DFT results

- ordered Rb0.5Li0.5AgTe [P-3m1]: PET-MAD-S 1.6 (machine-learned potential) V/N 28.1 Å3/atom
- As2SSe2 [R-3m]: LAK (remark: doubtful: it includes the strain energy of another functional's geometry) formation energy per atom 0.04 eV per atom
- Sr2CoAl2O6 [C2/m]: DFT (PBEsol) formation energy per atom -2.29 eV per atom
- strontium hexafluorozirconate [Fm-3m], at the lattice parameters of SrTiF6: TASK theoretical band-gap energy 9.19 eV